SevenNet-0 (machine-learned potential) predicts that Ni3CoGe2Si2 (space group Pm, monoclinic) (-1.2% equibiaxial strain in (001)) has a ΔE vs. the undeformed cell of 1.753 meV/atom and a mean biaxial stress (tension positive) of -1.849 GPa.
PET-OMat-S+D3(BJ) (machine-learned potential) predicts that CrO3 (space group Ama2, orthorhombic) (-1.2% equibiaxial strain in (001)) has a ΔE vs. the undeformed cell of 0.831 meV/atom and a mean biaxial stress (tension positive) of -0.755 GPa.
PBEsol+D3 predicts that Mg2LiNaF6 (space group Amm2, orthorhombic) (-1% equibiaxial strain in (100)) has a ΔE vs. the undeformed cell of 0.847 meV/atom and a mean biaxial stress (tension positive) of -1.345 GPa.
SevenNet-l3i5 (machine-learned potential) predicts that MoW2Si6 (space group C2/m, monoclinic) ([001] axis strained uniaxially by +2.4%) has a ΔE vs. the undeformed cell of 2.969 meV/atom and a uniaxial stress (tension positive) of 2.968 GPa.
PET-OMat-S (machine-learned potential) predicts that rutile SnO2 (space group P42/mnm) (-3% uniaxial strain along [001]) has a ΔE vs. the undeformed cell of 10.67 meV/atom and a uniaxial stress (tension positive) of -9.092 GPa.
PET-MAD-S 1.6 (machine-learned potential) gives Ti3ZrSi4 (space group Cc, monoclinic) (+0.75% equibiaxial strain in (001)) a ΔE vs. the undeformed cell of 1.596 meV/atom and a mean biaxial stress (tension positive) of 2.152 GPa.
EAM (force field) predicts that ZrGa2-type Al2Ti (ε_biax = +1.5% in the (001) plane, all other strains zero) has a ΔE vs. the undeformed cell of 2.582 meV/atom and a mean biaxial stress (tension positive) of 1.548 GPa.
MACE-MPA-0 (machine-learned potential) gives SnTiPb2O6 (space group Pmm2, orthorhombic) (ε_biax = +1.5% in the (100) plane, all other strains zero) a ΔE vs. the undeformed cell of 4.129 meV/atom and a mean biaxial stress (tension positive) of 3.068 GPa.